{"formula": "HfSiC2", "sg": "P3m1", "xc": "GW (G0W0 from PBE)", "calculated smallest direct gap [eV]": 1.633}
{"formula": "Pb3Zr2TiO9", "sg": "Amm2", "xc": "r2SCAN+rVV10", "calculated smallest direct gap [eV]": 3.258}
{"formula": "Mg4ZrN4", "sg": "P-43m", "xc": "HSEsol", "calculated smallest direct gap [eV]": 3.883}
{"formula": "Hf2TiGeO8", "sg": "P2", "case": "+1.5% uniaxial strain along [001], other dimensions held", "xc": "r²SCAN", "calculated smallest direct gap [eV]": 3.500}
{"formula": "In3GaO6", "sg": "R3", "xc": "optB88-vdW", "calculated smallest direct gap [eV]": 1.489}
{"formula": "ZrGeO4", "sg": "Pmn21", "xc": "PBE", "calculated smallest direct gap [eV]": 1.767}
{"formula": "BaSnHf2O6", "sg": "P4/mmm", "xc": "HSE06@PBE", "calculated smallest direct gap [eV]": 4.332}
{"formula": "Lu2ZnS4", "sg": "Fd-3m", "experiment": "Lu2ZnS4 (olivine type, Pnma): band gap 3.7 eV", "xc": "RPBE", "calculated smallest direct gap [eV]": 0.704}
{"formula": "YCuSe2", "sg": "P21/c", "case": "+3% biaxial strain in the (100) plane", "xc": "LDA", "calculated smallest direct gap [eV]": 0.586}
{"formula": "ferroelectric LiTaO3", "sg": "R3c", "case": "+1.5% uniaxial strain along [11-20]", "experiment": "unstrained LiTaO3 (R3c): smallest direct gap 4.9 eV (298 K)", "xc": "r²SCAN", "calculated smallest direct gap [eV]": 4.327}
{"formula": "ordered Mg0.25Cd0.25Zn0.5O", "sg": "P3m1", "xc": "HSE06@PBE", "calculated smallest direct gap [eV]": 1.838}
{"formula": "ordered Na2Mo0.5W0.5O4", "sg": "F-43m", "xc": "HSE06@PBE", "calculated smallest direct gap [eV]": 6.431}